Simulation summary

At the TASK level, Zr2IrAu in Pmc21 shows a mean density of states in a window of roughly ±0.2 eV centred on E_F of 0.521 states/eV per atom.
According to TASK, C4H12Cl2CoN20 in P4nc (at 16 GPa) has a net spin moment of 0.03 μB/atom.
According to TM, Ti2Co3Al in P4/mmm has a cell volume per atom of 12.5 Å3/atom.
According to HSE06+D3(BJ), C10H10AuN2Te8 in P-1 has a theoretical band-gap energy of 0.00 eV.
According to r2SCAN+D3(BJ), AgCu3Zn4 in P4/mmm has a mean density of states in a window of roughly ±0.2 eV centred on E_F of 0.229 states/eV per atom.
According to PET-OMat-S (machine-learned potential), Nb5MnRh4 in P4/mmm (remark: without LO-TO splitting) has an ω_max(Γ) of 221 cm-1.
According to DFT-r2SCAN, GaPt9Sc2 in P4/mmm has a cell volume per atom of 15.5 Å3/atom.
At the AM05+U level, DyTlSe2 in R-3m (remark: doubtful: the run may have ended in a false, metastable or unconverged electronic or spin state) shows a net spin moment of 1.21 μB/atom.
At the MACE-MPA-0 (machine-learned potential) level, LuKTe2 in P6_3/mmc shows a cell volume per atom of 35.1 Å3/atom.
According to DFT-r2SCAN, Lu3SiN in Cmcm (remark: doubtful: it includes the strain energy of another functional's geometry) has an enthalpy of formation of -1.13 eV atom⁻¹.
According to BEEF-vdW, SnCo2Zr2 in P4/mbm has a cell volume per atom of 17.2 Å3/atom.
According to DFT-PBEsol, Ir4RhFe in Amm2 has a theoretical band-gap energy of 0.00 eV.